Calculated properties

Formula  Space group  Case  Theory  Remark  Result
a-SiOCN containing 11 at.% H (Si₄₀O₄₀N₁₈C₁₀H₁₄ cell)  -  reaction Si-O + HBr → Si-Br + H-O of one molecule with one Si-O bond, for a single site chosen for its low-energy product, bond length 1.67 Å, the Si under attack bound to 3 O and 1 C and the departing O to 2 Si at 153° to that bond  r2SCAN+rVV10  this method missed its lab check on reaction energies; the glass is a bond-switching model  reaction energy (from the free gas and the empty glass, negative if favourable) -0.36 eV
(10-14) FeCl₂ surface  -  reaction Fe* + 2 Cl* + 2 CO(g) → Fe vacancy + FeCl2(CO)2(g) at a top Fe atom (originally bonded to 5 Cl), surface area of 1.50 nm² per cell  HSE06-D3(BJ)//r2SCAN+rVV10  not checked against measurements; includes a rearrangement of the surface; the vacancy's form may be peculiar to r2SCAN+rVV10  overall reaction energy per atom removed 2.31 eV
a free-standing (001) film of 6 cation layers cut from antipolar orthorhombic (Pbca) Hf0.5Zr0.5O2  -  indexed on a 10.0 × 5.2 × 5.1 Å cell, Hf and Zr in alternate planes, bare, doped with 2 N for O and 1 O vacancy per 53 Å² cell, dopants in the middle layers  r2SCAN+rVV10  not checked against measurements; the doped film is only metastable; includes a lasting rearrangement of the host  mean change on doping in the bond vectors of cation layer 1 (counted from the surface, mean of both faces) 0.40 Å; mean change on doping in the bond vectors of cation layer 2 (counted from the surface, mean of both faces) 0.31 Å; mean change on doping in the bond vectors of cation layer 3 (counted from the surface, mean of both faces) 0.24 Å
In-Zn-O in the amorphous phase (In:Zn at. ratio 1:5)  -  O atom (bonded to 1 In and 3 Zn at 1.99 to 2.15 Å), melt-quench model no. 4, without defects  LAK on r2SCAN geometries  such values missed their lab check; a learned potential made the glass  quadrupole coupling C_Q of ¹⁷O -1.72 MHz
CC(O)CCHO adsorbed on Ir(100)  -  -  rev-vdW-DF2  -  shortest bond from adsorbate C to surface Ir 1.93 Å; shortest bond from adsorbate O to surface Ir 2.12 Å; longest C-C bond length within the adsorbate 1.52 Å; longest C-O bond length within the adsorbate 1.36 Å; C-H bond length within the adsorbate 1.10 Å
amorphous Ga-Zn oxide (Ga:Zn = 1:1)  -  Zn atom (bonded to 4 O; 3.72 Å from the defect) at an O vacancy holding one H (charge +1; as H on metal; the missing O was bonded to 2 Ga and 1 Zn; nearest metals Ga at 1.5 Å, Ga at 2.1 Å, Zn at 2.3 Å, Ga at 3.3 Å and Ga at 3.4 Å)  LAK on r2SCAN geometries  such values missed their lab check; a learned potential made the glass  quadrupole coupling C_Q of ⁶⁷Zn 16.3 MHz
clean Ta(110)  -  surface Ta atom (bonded to H and 10 Ta, and to C of the adsorbate; 0.1 Å above the adsorbate-free surface's top heavy atom; one of 3 alike) beside the adsorbed product of the step Et* → CH2=CH2* + H* (earlier: Et is adsorbed alone), coverage = 0.81/nm2  PBEsol ΔSCF on r2SCAN+rVV10 geometries  the product may have lower forms  core-level Ta 4f7/2 binding energy (from the Fermi level, calibrated to one measured line) 22.12 eV; core-level Ta 4f7/2 binding-energy shift (relative to the substrate's own line) 0.55 eV
ordered Ga₀.₂₅Al₀.₇₅P  P-43m  vanadium dopant on a Ga site, ordered phase of the alloy  HSE06  this method missed its lab check on levels  emission width at 300 K (hole capture at charge -1) 0.26 eV